Simulation summary

Formula, System, Method, Remark, Shortest bond from adsorbate Cl to surface Ru [Å], Cl-H bond length within the adsorbate [Å]
HCl adsorbed on the Ru/Si-terminated (110) facet of RuSi with CsCl-type structure at an Cl precoverage of 3.1 per nm², simulation cell of 0.97 nm² in the surface plane, rev-vdW-DF2, an adsorbed state may be short-lived, 2.64, 1.31